DFT results

Formula; System; Method; Remark; Result
Zn substituting for Ga at the Al(001)/GaAs(001) interface, As-terminated; 1.56×10¹⁴ per cm²; HSE; "the reference site may not be converged; an idealized interface; the same calculation in r2SCAN failed its lab check on Si and Ge"; interfacial segregation energy relative to bulk GaAs -0.54 eV
Ge→In substitution at the NiGe(001)/Ge(001) junction interface; 1.03×10¹⁴ per cm²; HSE; "the contact is strongly strained; this method puts another site lower; an idealized interface; the same calculation in r2SCAN failed its lab check"; "interface segregation energy E_seg with respect to bulk Ge -1.04 eV; interfacial segregation energy relative to bulk NiGe -0.52 eV; energy to move the dopant from the germanium interior to the NiGe interior -0.52 eV"
interfacial Mg occupying the Ga site at the Au(001)/GaAs(001) contact; 1.56×10¹⁴ per cm²; HSE; "an idealized interface; the same calculation in r2SCAN failed its lab check on Si and Ge"; interfacial segregation energy relative to bulk GaAs -1.10 eV
chlorine interstitial at the interface between CoSi2(001) and Si0.5Ge0.5(001); 1.62×10¹⁴ per cm²; r²SCAN; "the contact is strongly strained; a lone dopant may differ; an idealized interface; this method failed its lab check"; "interfacial segregation energy relative to bulk Si0.5Ge0.5 -1.33 eV; interfacial segregation energy relative to bulk CoSi2 -2.50 eV; ΔE for solute transfer (bulk Si0.5Ge0.5 → bulk CoSi2) 1.17 eV"
C49-TiSi2(131)/Si(111) interface with C substituted for Si; 1.3×10¹⁴ per cm²; HSE; "another sort of site lies lower; an idealized interface; the same calculation in r2SCAN failed its lab check"; "interface segregation energy E_seg with respect to bulk Si -0.61 eV; dopant energy at the interface minus that in bulk C49-TiSi2 -1.31 eV; impurity energy difference between bulk C49-TiSi2 and bulk Si, E(C49-TiSi2) − E(Si) 0.70 eV; ΔSBH for electrons (doped − undoped) -0.05 eV"
Sn_Si substitutional impurity at the NiSi(212)∥Si(001) interface; 0.56×10¹⁴ per cm²; r²SCAN; "the contact is strongly strained; an idealized interface; this method failed its lab check"; "interface segregation energy E_seg with respect to bulk Si -0.46 eV; interfacial segregation energy relative to bulk NiSi -0.94 eV"
Bi in place of Si at the interface of NiSi2(111) on Si(111), type B; 0.49×10¹⁴ per cm²; r²SCAN; "a nearly equal site gives another shift; an idealized interface; this method failed its lab check"; "interface segregation energy E_seg with respect to bulk Si -0.45 eV; interfacial segregation energy relative to bulk NiSi2 -1.83 eV; ΔSBH for electrons (doped − undoped) -0.14 eV"
magnesium incorporated on aluminum, gallium or indium sites at the interface between In0.5Al0.5As and the In0.5Ga0.5As(001) substrate; 1.44×10¹⁴ per cm²; r²SCAN; -; "interfacial segregation energy relative to bulk In0.5Ga0.5As 0.03 eV; interfacial segregation energy relative to bulk In0.5Al0.5As -0.11 eV; ΔE for solute transfer (bulk In0.5Ga0.5As → bulk In0.5Al0.5As) 0.14 eV"
Pt/GaN junction, Pt(311) on GaN(10-10), with Mg_Ga at the interface; 2.02×10¹⁴ per cm²; r²SCAN; "the reference site may not be converged; an idealized interface; this method failed its lab check on Si and Ge"; interfacial segregation energy relative to bulk GaN -1.33 eV
SiO2/Si(111):H_i, abrupt interface; 1.95×10¹⁴ per cm²; r²SCAN; "another sort of site lies lower; an idealized interface; this method failed its lab check"; "interface segregation energy E_seg with respect to bulk Si -0.40 eV; upward shift of the SiO2 band edges relative to silicon caused by the dopant -0.02 eV"
interfacial P on Ge lattice sites at the Al(001)/Ge(001) contact; 1.55×10¹⁴ per cm²; r²SCAN; "the reference site may not be converged; an idealized interface; this method failed its lab check"; interface segregation energy E_seg with respect to bulk Ge -0.89 eV
Na as an interstitial at the interface of Si on Si0.75Ge0.25(001); 0.83×10¹⁴ per cm²; r²SCAN; the alloy is an ordered stand-in; "interfacial segregation energy relative to bulk Si0.75Ge0.25 0.00 eV; interface segregation energy E_seg with respect to bulk Si -0.13 eV"